compound, space group, case, functional, remark, ΔE_sub [eV]
1T-vanadium diselenide, -, "lanthanum replacing vanadium (La_V), substituted fraction x = 1/9", r2SCAN+D3(BJ), -, -0.85
BaIr2BP, No. 107, "aluminum replacing boron (AlB), substituted fraction x = 1/5", GGA-PBEsol, -, -0.29
ordered Mg0.75Cd0.25Se, No. 215, "phosphorus replacing selenium (PSe), substituted fraction x = 1/16", r2SCAN+rVV10, -, 3.18
Sc5Co2Au, No. 69, "lithium replacing gold (LiAu), substituted fraction x = 1/4", optPBE-vdW, doubtful: it includes the strain energy of another functional's geometry, 2.32
MoNi3, No. 194, "tungsten replacing molybdenum (WMo), substituted fraction x = 1/6", GGA-PBEsol, -, -0.04
Mn2HfWO8, Cmmm, "S substituting for O (next to 2 Mn and 1 W), 1 in 16", optB88-vdW, not the ground state; doubtful: it includes the strain energy of another functional's geometry, 3.47
Ag3CuIn4Te8, No. 81, "bismuth replacing tellurium (BiTe) (next to 1 Ag, 1 Cu and 2 In), substituted fraction x = 1/16", r²SCAN, -, 1.36
Ba3BiO, No. 166, "silicon replacing bismuth (SiBi), substituted fraction x = 1/7", GGA-PBEsol, -, 1.50
Ga6Al2NP7, No. 160, "sulfur replacing phosphorus (SP) (site 3 of 7), substituted fraction x = 1/21", GGA-PBEsol, doubtful: it relaxed to a cell whose proportions differ from the given one's by over 8%, 0.04
HfZr2SnS8, No. 156, "antimony replacing sulfur (SbS) (site 1 of 8), substituted fraction x = 1/24", LDA, doubtful: it includes the strain energy of another functional's geometry, 2.17
AgTlSn2Cl6, No. 1, "lead replacing tin (PbSn) (3-fold site), substituted fraction x = 1/6", HSE, -, -0.39
Sb2AsS2, No. 12, "tantalum replacing antimony (TaSb) (5-fold site), substituted fraction x = 1/12", MACE-MPA-0 (machine-learned potential), doubtful: it includes the strain energy of another functional's geometry, -1.02
PtIn2, No. 225, "antimony replacing platinum (SbPt), substituted fraction x = 1/8", OFR2, doubtful: it includes the strain energy of another functional's geometry, 1.50
AlSBr, No. 12, "germanium replacing aluminum (GeAl), substituted fraction x = 1/12", HSE06+D3(BJ), doubtful: it includes the strain energy of another functional's geometry, 3.21
Sr5Ca2, No. 12, "lanthanum replacing calcium (LaCa), substituted fraction x = 1/8", r2SCAN+D3(BJ)-ATM, doubtful: it includes the strain energy of another functional's geometry, 0.61
gamma-trititanium pentoxide, -, "selenium replacing oxygen (SeO) (site 1 of 3), substituted fraction x = 1/20", r²SCAN, -, 5.75
PtN2, Pa-3, "W substituting for Pt, 1 in 8", r²SCAN, -, 1.00
ordered Ba0.75Ca0.25Mg, No. 123, "indium replacing magnesium (InMg) (9-fold site), substituted fraction x = 1/16", GGA-PBEsol, -, -0.90
Mg2La3Ag, No. 123, "copper replacing silver (CuAg), substituted fraction x = 1/4", HSE, -, 0.39
AgZn3InS5, No. 1, "antimony replacing sulfur (SbS) (site 2 of 10), substituted fraction x = 1/20", PET-OMat-S (machine-learned potential), -, 2.64
SrAgIn, No. 157, "lithium replacing silver (LiAg) (next to 3 In and 6 Sr), substituted fraction x = 1/9", r²SCAN, -, 0.37
Ag2Cr2SiS6, No. 12, "iodine replacing sulfur (IS) (3-fold site), substituted fraction x = 1/18", HSE, not the ground state; doubtful: it includes the strain energy of another functional's geometry, 1.32
B20 nickel monosilicide, No. 198, "vanadium replacing nickel, substituted fraction x = 1/16", r2SCAN+rVV10, -, -0.74
Sc4RhPd2Ga, No. 166, "copper replacing palladium (CuPd), substituted fraction x = 1/8", GGA-PBEsol, -, 1.12